Calculated properties

Task: estimate the HISS result for O vacancy with 2 added H atoms near the amorphous HfO<sub>2</sub>/amorphous SiO<sub>2</sub> interface (d<sub>int</sub> = 0.8 Å (in a-SiO<sub>2</sub>, from interface #1)) (remark: one site in one model; shallow levels aren't counted; the passivant doesn't stay bonded at the defect).
Answer: stable charge state at the VBM of amorphous HfO<sub>2</sub> 4 e and stable defect charge for the Fermi level at the bottom of the conduction band of amorphous HfO<sub>2</sub> 0.00 e